First-principles data

crystal; symmetry; system; method; average volume per atom [Å^3/atom]
KTl2TaSe4; I-42m; -; N12; 32
triclinic Ag1 O4 S1; P-1, No. 2; +3% biaxial strain in the (010) plane; PET-OMAD-S (machine-learned potential); 14
monoclinic Au3 F2 H4 Li3; Cm, No. 8; -; r2SCAN meta-GGA; 11
triclinic cesium rubidium thallium bromide (CsRb3TlBr5); P1, No. 1; -; MACE-MPA-0 (machine-learned potential); 44
InAl3P4; Pmm2; -; PET-MAD-S 1.6+D3(BJ) (machine-learned potential); 21
monoclinic Cd1 Hg3 S1 Se2 Te1; Cm, No. 8; -; HSE06 hybrid DFT; 30
Ga2TaBiO8; Cmmm; -; DFT (PBEsol); 11
orthorhombic intermetallic Pt2Ni2Cu3Ru; Fmmm, No. 69; -; PET-OMat-S (machine-learned potential); 13